DFT results

With transition-state theory on RPBE//r2SCAN+rVV10, we obtain for the reaction Cl* + H* → HCl(g) (recombinative desorption) at an adatom and the nearest rest atom (Si-Cl and Ge-H) on otherwise clean adatom-terminated Si(111)(2×2) (slab model with a 1.54 nm² lateral cell) (remark: r2SCAN+rVV10 missed its lab check on barriers; the products lie above the transition state) a log10(k/s⁻¹) at 400 °C of 0.5, a log10(k/s⁻¹) at 600 °C of 3.5, a log10(k/s⁻¹) at 800 °C of 5.4 and a log10(k/s⁻¹) at 1000 °C of 6.7.
With transition-state theory on ωB97M-V//r2SCAN+rVV10, we obtain for the reaction O-H* + O-MoOCl3* → (O)2MoOCl2* + HCl (later ligand exchange; following O-H* + MoOCl4 → O-MoOCl3* + HCl; the grafted Mo is bonded to one O and one OH of the surface) on non-crystalline SiO2 with 4.1 surface OH per nm² (slab model with a 1.45 nm² lateral cell) (remark: r2SCAN+rVV10 missed its lab check on barriers; one patch of a glass that a learned potential made) a log10(k/s⁻¹) at 100 °C of -2.8, a log10(k/s⁻¹) at 200 °C of 0.4, a log10(k/s⁻¹) at 300 °C of 2.5 and a log10(k/s⁻¹) at 400 °C of 4.0.
With transition-state theory on rev-vdW-DF2//r2SCAN+rVV10, we obtain for the reaction Si-H* + TaCl5 → Si-TaCl4* + HCl (ligand exchange on a hydrogen-ended surface) on H-terminated Si(100)-(2×1) with one H per dimer atom (simulation box cross-sectional area: 1.18 nm2) (remark: not checked against measurements) a log10 of the rate constant (s⁻¹) for reaction from the adsorbed state at 300 °C of 2.0 and a log10 of the rate constant (s⁻¹) for reaction from the adsorbed state at 400 °C of 3.7.